Simulation summary

Compound & Case & Method & Remark & Reaction energy [eV] \\
\hline
As dangling bond with mixed Al/Ga/In back bonds (one of each) near the As-terminated In0.5Ga0.5As(001)/Al2O3 interface & 1.1 Å into the In0.5Ga0.5As from interface 1, the upper As-terminated (001) face of In0.5Ga0.5As against Al2O3, total charge 0, reaction: among the atoms of As-H + HF, a step that breaks As-H, Al-O and F-H and forms As-As, O-Al, O-Al, Al-O, Al-O and H-H & HISS & one path at one site in one model; an end point may not be fully relaxed; may include a change elsewhere in the stack; not checked against measurements & -1.48 \\
N3≡Ga• dangling bond near the SiO2/GaN polar-face interfaces & 0.7 Å into the GaN from interface 1, the Ga face, (0001), of GaN against SiO2, total charge 0, reaction: among the atoms of Ga-F + H2O, a step that breaks Ga-F, Ga-O and Ga-O and forms Ga-O, Ga-O and Ga-F & HISS & one path at one site in one model; not checked against measurements & -1.50 \\
near-interfacial oxygen vacancy in the HfO2/Si(001) system & 1.1 Å into the amorphous HfO2 from interface 1, the upper (001) face of Si against HfO2, total charge 0, reaction: the O vacancy + H2 → 2 H on its cations & RPBE & one path at one site in one model; the bonds that change differ from those named; the reactants have a lower arrangement; not checked against measurements & -0.41 \\
regular Si-O bond near the interface of amorphous SiO2 on β-Ga2O3(-201) & 1.7 Å into the amorphous SiO2 from interface 1, total charge 0, reaction: Si-O + H2 → Si-H + H-O & HISS & one path at one site in one model; the bonds that change differ from those named; an end point may not be fully relaxed; the reactants have a lower arrangement; not checked against measurements & -0.48 \\